Computed values

MoSiC2 (P3m1); LDA; ⟨vF⟩: 3.767 10⁵ m/s
rock-salt thorium monocarbide; rVV10; electronic density of states near the Fermi level (within about 0.2 eV): 0.465 states/eV per atom; ⟨vF⟩: 3.925 10⁵ m/s; G_VRH: 72.65 GPa; Young's modulus E in the Hill approximation: 184.4 GPa; elastic constant C11: 219.4 GPa; elastic constant C12: 89.91 GPa
Li4Sr (P63/mmc); PET-OMat-S (machine-learned potential); bulk modulus B: 13 GPa
tetragonal Pb3STe2 (I4/mmm, No. 139), +2.4% uniaxial strain along [001]; PET-MAD-S 1.6 (machine-learned potential); E_strain: 5.209 meV per atom; σ_uniaxial (tensile > 0): 2.026 GPa
rhombohedral ordered Cd0.5Zn0.5Se0.5Te0.5 (R3m, No. 160), on the lattice of PbZnSeTe; LDA (VWN); calculated Eg: 0.0 eV
hexagonal diamond silicon, +0.8% uniaxial strain along [0001]; PBEsol; hole effective mass (harmonic mean over directions): 0.262 m_0; E_strain: 0.784 meV per atom; σ_uniaxial (tensile > 0): 1.574 GPa; vs experiment: unstrained Si (phase not stated): hole mass = 0.16 m_e (smallest effective mass)
tetragonal rutile vanadium dioxide; PW91; electronic density of states near the Fermi level (within about 0.2 eV): 0.512 states/eV per atom; spin polarization near the Fermi level: 96.53 %; maximum local spin moment: 0.944 μB
rhombohedral ordered Al0.5In1.5O3 (R32, No. 155), R3 order with 38% unlike pairs; PBE (remark: doubtful: it includes the strain energy of another functional's geometry); energy relative to the R3 ordering with 50% unlike pairs: 6.429 meV per atom
HfMoPt8 (P-1), -1.2% uniaxial strain along [001]; PBEsol; largest Mo–ligand distance in the first coordination shell: 2.807 angstrom; mean transverse normal strain: 0.405 %
MoWGe2 (P21); PET-OMAD-S (machine-learned potential); G_VRH: 107.7 GPa; Young's modulus E in the Hill approximation: 275.0 GPa; Hill-averaged Poisson ratio: 0.277; longitudinal wave velocity of the polycrystalline aggregate: 5.471 km/s; speed of sound (shear waves, polycrystal): 3.041 km/s; Debye temperature from elastic constants: 407.5 K
hexagonal AlB7Sb8 (P-6m2, No. 187); PBE+D3(BJ); average volume per atom: 20 Å^3/atom
tetragonal Ba2InNbO6 (barium indium niobate) (P4/mmm, No. 123); PET-OMat-S (machine-learned potential); elastic constant C44: 69.79 GPa